Simulation summary

short-circuited Mo(111)/Pca2_1-Hf0.5Zr0.5O2(001)/Mo(111) heterostructure, 8 cation monolayers, no alloy disorder, single-domain state, abrupt contacts to bcc Mo strained onto the film, P defined relative to centrosymmetric cubic fluorite by r2SCAN+rVV10 (remark: not checked against measurements) => algebraically smaller principal strain of the electrode made commensurate with the film (compression negative) -6.3 %, principal strain ε_max of the electrode constrained to the film lattice (negative if compressive) -0.9 %
monoclinic ZrO2 (P21/c), Re_Zr center, spin magnetic moments of 1 and 0 μB in charge states -2 and -3, respectively by hybrid DFT (HSE06) (remark: one charge is never the lowest (negative U); the spin is unsure; one vibration describes it poorly; such barriers missed their lab check, and real ones can be far lower) => classical activation energy for electron capture at charge -2, from the CC diagram 0.25 eV, Marcus barrier height for electron trapping at the defect with charge -2 0.08 eV
Σ3 (110)/(114)[1-10] asymmetric tilt grain boundary in fcc Ir by DFT-PBEsol (remark: the same calculation in r2SCAN missed its lab check) => GBE (grain boundary energy) 1.217 J/m²
Si–O bond cleavage in SiF3-OPO(OH)2 (a cluster model of phosphosilicate glass) by OH⁻ in aqueous solution, explicit solvation by 3 further H2O, 1 mol dm⁻³ etchant, by an associative mechanism by LC-ωPBE-D3(BJ)/SMD//B3LYP-D4 (remark: this method missed its lab check) => ΔG‡ at 25 °C (maximum rise in G from the reactants or any prior minimum) 32.7 kJ mol⁻¹, log₁₀(k_TST/s⁻¹) per bond (25 °C, [etchant] = 1 M) 7.1
cyclic adsorbate CH(SiH)CHCHCHCH on the Si termination of hexagonal MoSi2(10-11) by rev-vdW-DF2 => shortest adsorbate-to-substrate Si–Mo bond distance 2.65 angstrom, shortest bond from adsorbate Si to surface Si 2.71 angstrom, shortest adsorbate-to-substrate C–Si bond distance 1.93 angstrom, intramolecular Si–H bond length of the adsorbed species 1.52 angstrom, intramolecular Si–C bond length of the adsorbed species 1.95 angstrom, largest C-C bond length inside the adsorbate 1.56 angstrom
a-In–Ga–Zn–O with cation ratio In:Ga:Zn = 3:1:2, O atom (bonded to 2 In, 1 Ga and 1 Zn; to 1 In, 1 Ga and 1 Zn without the defect; 3.01 Å from the defect) at an O vacancy holding two H (charge 0; as two H on metals; the missing O was bonded to 1 In, 1 Ga and 2 Zn; nearest metals Zn at 1.9 Å, Ga at 1.9 Å, Zn at 2.2 Å, In at 2.8 Å and Ga at 3.4 Å) by HSE06 on r2SCAN geometries (remark: such values missed their lab check; a learned potential made the glass) => ¹⁷O quadrupole coupling constant (C_Q) 4.74 MHz
a free-standing (001) film of 6 cation layers cut from brookite (Pbca) TiO2, indexed on a 9.2 × 5.4 × 5.1 Å cell, with 2 × (O added as a peroxide) on each face per 50 Å² cell by PBEsol on r2SCAN+rVV10 geometries (remark: not checked against measurements) => specific surface energy (mean of both faces, relative to the crystal and free O2 at 0 K) 1.28 J/m², oxygen adsorption energy E_ads per adatom in the peroxo configuration, with respect to the clean film and O2 (exothermic if negative) 0.388 eV, abs. face-to-face vacuum-level offset 0.08 eV
InMe3 adsorbed on Si0.5Ge0.5(100)-(2×1), with one Cl on each dimer atom, associative (non-dissociative) adsorption at 0.82 nm⁻² by ωB97M-V//r2SCAN+rVV10 (remark: not checked against measurements; partly dissociated, with a bond stretched by over 18%; one random arrangement of the alloy; at best metastable, as a reacted form is lower in r2SCAN+rVV10; a bond of the surface opens) => E_slab+ads − E_slab − E_ads,free -0.55 eV